Calculated properties

crystal; symmetry; system; method; remark; result
rhenium tin sulfide (Re2SnS6); P3m1, no. 156; -; LDA; -; mean density of states in a window of roughly ±0.2 eV centred on EF 0.469 states/eV per atom
aluminum iron silicide (AlFe2Si); Fm-3m, no. 225; -; GGA-PBEsol; -; "mean density of states in a window of roughly ±0.2 eV centred on EF 0.841 states/eV per atom; Fermi-surface average of vF 3.218 10⁵ m/s"
silver cadmium lead oxide (Ag2CdPbO4); P2/m, no. 10; at the lattice parameters of Na2CdPbO4; GGA-PBEsol; -; mean density of states in a window of roughly ±0.2 eV centred on EF 0.295 states/eV per atom
Fe2ZnSn4 intermetallic; R-3m, no. 166; -; HSE06; not the ground state; "mean density of states in a window of roughly ±0.2 eV centred on EF 0.368 states/eV per atom; spin polarization near the Fermi level -12.17 %; maximum local spin moment 2.721 μ_B"
ruthenium cobalt nickel germanide (RuCo2NiGe2); P3m1, no. 156; -; r²SCAN; -; "mean density of states in a window of roughly ±0.2 eV centred on EF 0.752 states/eV per atom; spin polarization near the Fermi level -21.72 %; maximum local spin moment 1.251 μ_B"
Mn6RuPd intermetallic; Pm-3, no. 200; -; LDA; not the ground state; "mean density of states in a window of roughly ±0.2 eV centred on EF 1.893 states/eV per atom; spin polarization near the Fermi level 42.87 %; maximum local spin moment 2.240 μ_B"
nickel palladium indium antimonide (NiPd3InSb); P3m1, no. 156; -; HSEsol; -; mean density of states in a window of roughly ±0.2 eV centred on EF 0.351 states/eV per atom
Sc5Sb4Se; Immm, no. 71; -; GGA-PBEsol; -; mean density of states in a window of roughly ±0.2 eV centred on EF 0.272 states/eV per atom